According to r2SCAN+U, CuNiO₂ (C2/m) has an average volume per atom of 9.5 Å^3/atom.
According to r2SCAN+U, Co₂AsO₆ (C2/m) has an average volume per atom of 10.7 Å^3/atom.